Simulation summary

## InAl$_{5}$P$_{6}$ in C222
PBEsol results
remark: doubtful
electron effective mass: 0.33 m_e

## ordered Ga$_{0.8}$Al$_{0.2}$Sb$_{0.2}$As$_{0.8}$ in R3m
r²SCAN results
remark: doubtful: the gap is so narrow that the bands may be inverted
electron effective mass: 0.05 m_e

## Mg$_{3}$Cd$_{4}$S$_{5}$Se$_{2}$ in R3m
PBEsol+D3 results
electron effective mass: 0.17 m_e

## CsRbH2Br4 in I422
PBEsol results
electron effective mass: 0.35 m_e

## In$_{3}$Al$_{2}$Ga$_{2}$SbAs$_{6}$ in Cm
r²SCAN results
electron effective mass: 0.05 m_e

## BeZnS$_{2}$ in I-42d
vdW-DF-cx results
electron effective mass: 0.40 m_e

## Be$_{2}$Ge$_{2}$PBiAs$_{2}$ in C2
HSE06 results
electron effective mass: 0.38 m_e

## ordered CsBaAs$_{0.5}$Sb$_{0.5}$ in P4mm
PBEsol results
electron effective mass: 0.27 m_e

## LiIrO$_{2}$ in R-3m
PBEsol results
electron effective mass: 1.04 m_e

## CsRbYInO4 in P2/m
LDA (VWN) results
electron effective mass: 0.30 m_e

## LiThNTe in R-3m
optB88-vdW results
electron effective mass: 0.47 m_e

## BiSb3Se6 in Pm
HSE06+D3(BJ) results
remark: doubtful: the gap is so narrow that the bands may be inverted
electron effective mass: 0.12 m_e

## Bi4SSe5 in C2/m
r²SCAN results
electron effective mass: 0.19 m_e

## SnSi$_{5}$C$_{6}$ in P3m1
PBEsol results
electron effective mass: 0.44 m_e

## BaCuO$_{4}$ in P-1
PBEsol results
remark: doubtful
electron effective mass: 2.21 m_e

## Ba$_{2}$InPO$_{6}$ in Fm-3m
r²SCAN results
electron effective mass: 0.22 m_e

## Y4Te3Se4 in C2/m
PBEsol results
remark: doubtful
electron effective mass: 0.46 m_e

## CdGaAsSe in R3m
LDA results
remark: doubtful: the gap is so narrow that the bands may be inverted
electron effective mass: 0.02 m_e

## ordered CdS$_{0.25}$Se$_{0.25}$Te$_{0.5}$ in P3m1
OFR2 results
electron effective mass: 0.08 m_e

## ordered CdSn$_{0.5}$Si$_{0.5}$As$_{2}$ in I-4
HSE06 results
electron effective mass: 0.06 m_e

## YGa$_{2}$AlN$_{4}$ in Pmm2
PBEsol results
electron effective mass: 0.22 m_e

## Ga₂TeSSe in Cc
vdW-DF3-opt2 results
electron effective mass: 0.36 m_e

## LiSb3O4Cl2 in Amm2
PBEsol results
remark: doubtful
electron effective mass: 0.56 m_e

## Zn5S4Se in Imm2
PBEsol results
electron effective mass: 0.15 m_e